DFT results

tetragonal Er2 In1 O1 Sc1 (#123) / GGA-PBEsol (remark: doubtful) / formation energy -1.6 eV/atom
hexagonal Ba1 Pt1 Zn1 (#194) / GGA-PBEsol / formation energy -0.6 eV/atom
tetragonal Ge1 La1 Rh1 (#129) / r²SCAN / formation energy -0.9 eV/atom
monoclinic O7 Sc2 Ti2 (#12) / LDA (remark: doubtful: it includes the strain energy of another functional's geometry) / formation energy -3.6 eV/atom